Computed values

ωB97M-V/C-PCM//B3LYP-D4 run on the aqueous cleavage of the Si-N bond of SiF3-N(CH3)SiH3 (a cluster model of SiCN) by HF with H3O⁺, 3 further explicit waters, etchant at 1 mol/L, its parts already together, associative path (remark: this method missed its lab check; no saddle was found, so a constrained structure stands in for it) finished: Gibbs energy of the third transition state relative to the separated reactants (Si-N breaks, 25 °C) = 12.2 kJ/mol
ωB97M-V/C-PCM//B3LYP-D4 run on aqueous-phase scission of the tin–oxygen bond in Sn(OH)3-OSn(OH)3 (a molecular model for SnO2) by HF, 6 additional explicit water molecules, 1 M etchant, pathway in which the metal first binds the incoming group (remark: this method missed its lab check; the vibrations don't confirm a saddle; includes the metal's uptake of water; the metal may hold too few waters; forms with a further bridge, which can be much lower, were left out) finished: Gibbs energy of the third transition state relative to the separated reactants (Sn-O breaks, 25 °C) = -103.5 kJ/mol